Calculated properties

1. Ga2O3 in the amorphous phase, O atom (bonded to 3 Ga at 1.90 to 2.04 Å), defect-free, quenched sample 8: HSE06 on r2SCAN geometries (remark: such values missed their lab check; a learned potential made the glass) ¹⁷O quadrupole coupling constant (C_Q) -4.26 MHz
2. amorphous In-Ga-Zn oxide (In:Ga:Zn = 3:1:2), O atom (bonded to 2 In and 1 Zn; to 3 In and 1 Zn without the defect; 2.63 Å from the defect) at an O vacancy with one H 4.0 Å away (charge -1; as H on metal; the missing O was bonded to 2 In and 2 Zn; the metals nearest to the vacant site are In at 1.3 Å, In at 1.7 Å, In at 2.8 Å, Zn at 3.8 Å and Ga at 3.8 Å): LAK on r2SCAN geometries (remark: such values missed their lab check; a learned potential made the glass; metals trap two of the electrons, and in HSE06 such forms are almost never as stable as charge +1) ¹⁷O quadrupole coupling constant (C_Q) 4.93 MHz
3. amorphous phase of In-Ga-Zn-O with 10:1:1 cation stoichiometry, O atom (bonded to 4 In; 2.57 Å from the defect) at an O vacancy holding two H (charge +2; as one H on metal and a hydroxyl; the missing O was bonded to 2 Ga and 1 Zn; nearest metals Ga at 1.8 Å, Zn at 1.9 Å, Ga at 2.8 Å, Ga at 3.2 Å and In at 3.5 Å): r²SCAN (remark: such values missed their lab check; a learned potential made the glass) ¹⁷O quadrupole coupling constant (C_Q) 3.07 MHz, quadrupole asymmetry parameter η 0.47
4. gallium zinc oxide (amorphous, 5 Ga per 1 Zn), O atom (bonded to 2 Ga and 2 Zn; 3.99 Å from the defect) at interstitial H (charge +1; as a hydroxyl; nearest metals Ga at 2.4 Å, Ga at 2.5 Å, Ga at 2.9 Å, Ga at 3.0 Å and Ga at 3.0 Å): r²SCAN (remark: such values missed their lab check; a learned potential made the glass; the sign means little, as η is near 1) ¹⁷O quadrupole coupling constant (C_Q) -1.79 MHz, quadrupole asymmetry parameter η 0.93